At the BEEF-vdW level, Cd3In2Al [Cmmm] shows a density of states within about 0.2 eV of the Fermi level of 0.408 states/eV per atom.
At the WC level, YAgCuIn [F-43m, No. 216] shows a density of states within about 0.2 eV of the Fermi level of 0.345 states/eV per atom, a mean Fermi velocity of 7.012 10⁵ m/s, a shear modulus (Hill average) of 37.75 GPa, a Young's modulus (Hill average) of 100.4 GPa, an elastic constant C11 of 127.6 GPa and an elastic constant C12 of 83.70 GPa.
According to vdW-DF3-opt1, face-centered cubic Pd (+0.75% (111) biaxial strain) has a density of states within about 0.2 eV of the Fermi level of 2.299 states/eV per atom and a mean Fermi velocity of 2.840 10⁵ m/s.
At the LAK level, Sn4SiC3 [R3m] shows a density of states within about 0.2 eV of the Fermi level of 0.304 states/eV per atom.
At the v2-sregTM level, Ag2In2GaSn3 [C222, No. 21] ((100) in-plane biaxial strain of +2%, no out-of-plane cell relaxation) (remark: doubtful) shows a density of states within about 0.2 eV of the Fermi level of 0.352 states/eV per atom.
At the TM level, TiMn2Cd [P4/mmm, No. 123] (remark: doubtful) shows a density of states within about 0.2 eV of the Fermi level of 0.763 states/eV per atom, a mean Fermi velocity of 2.273 10⁵ m/s, a spin polarisation near the Fermi level of -83.58 % and a largest spin moment on one atom of 2.602 μB.
At the r²SCAN+rVV10 level, PdNb2S6 [C2/m, No. 12] (-2% uniaxial strain parallel to [010]) shows a density of states within about 0.2 eV of the Fermi level of 0.162 states/eV per atom.
According to vdW-DF2, SiGe2C [P3m1, No. 156] has a density of states within about 0.2 eV of the Fermi level of 0.252 states/eV per atom.
According to mBEEF, Mg2LaAs2 [P-3m1, No. 164] (+4.5% (0001) biaxial strain) has a density of states within about 0.2 eV of the Fermi level of 0.471 states/eV per atom and a mean in-plane stress, positive in tension of 4.518 GPa.
According to r2SCAN meta-GGA, YbNi2Ge2 [I4/mmm, No. 139] (uniaxial ε_[001] = +3%, ε⊥ = 0) has a density of states within about 0.2 eV of the Fermi level of 0.610 states/eV per atom, an energy relative to the unstrained cell of 6.886 meV/atom and a uniaxial stress, positive in tension of 4.542 GPa.
According to r2SCAN meta-GGA, Ti2NbPt [Ama2, No. 40] has a density of states within about 0.2 eV of the Fermi level of 0.734 states/eV per atom.
According to DFT (PBEsol), Fe3Au5CoNi [Pm, No. 6] (in the Fe3Pt5CoNi lattice) has a density of states within about 0.2 eV of the Fermi level of 0.919 states/eV per atom, a spin polarisation near the Fermi level of -70.85 % and a largest spin moment on one atom of 2.756 μB.
According to WC, Au [Fm-3m] has a density of states within about 0.2 eV of the Fermi level of 0.279 states/eV per atom, a mean Fermi velocity of 13.73 10⁵ m/s, a shear modulus (Hill average) of 25.31 GPa, a Young's modulus (Hill average) of 72.25 GPa, an elastic constant C11 of 180.4 GPa and an elastic constant C12 of 158.4 GPa. As measured, Au (Fm-3m) has a shear modulus of 28.5 GPa (polycrystal, hard drawn), a Young's modulus of 81 GPa (hard), a C11 of 192.44 GPa (single crystal, 296.5 K) and a C12 of 162 GPa (cubic, single crystal, 298 K, adiabatic).
At the mBEEF level, V2Se3 [R-3c, No. 167] shows a density of states within about 0.2 eV of the Fermi level of 0.848 states/eV per atom.
According to HLE17, Li2PbPH [Cmcm, No. 63] has a density of states within about 0.2 eV of the Fermi level of 0.050 states/eV per atom.
At the r2SCAN meta-GGA level, Co3Pd5 [P4/mmm, No. 123] (-1.5% (001) biaxial strain) shows a density of states within about 0.2 eV of the Fermi level of 0.733 states/eV per atom, a spin polarisation near the Fermi level of -59.16 %, a largest spin moment on one atom of 2.216 μB, an orbital moment of the most magnetic element of 0.098 μB, an energy relative to the unstrained cell of 4.867 meV/atom and a mean in-plane stress, positive in tension of -4.247 GPa.